According to PBE+D3(BJ), tetragonal Sb2Sr2CdFe2O8 [I4/mmm] has a largest single-site spin moment (m_max) of 2.167 μ_B.
According to RPBE, tetragonal Sr2HfMnO6 (strontium hafnium manganese oxide) [P4/mmm] (ε_biax = +2.4% in the (001) plane, all other strains zero) (remark: not the ground state) has a largest single-site spin moment (m_max) of 2.845 μ_B.
According to r²SCAN, hexagonal Ba3FeV2O9 (barium iron vanadium oxide) [P6_3/mmc] has a largest single-site spin moment (m_max) of 3.830 μ_B.
According to GGA-PBE, tetragonal Nb10FeBi4Sb (niobium iron bismuth antimonide) [I422] has a largest single-site spin moment (m_max) of 2.140 μ_B.